DFT results

When FePt2 [Immm] is calculated with PBEsol+DMFT, the largest local d moment surviving at long times in the paramagnet is 2.695 μ_B and the largest unscreened (instantaneous) d-shell local moment is 2.897 μ_B.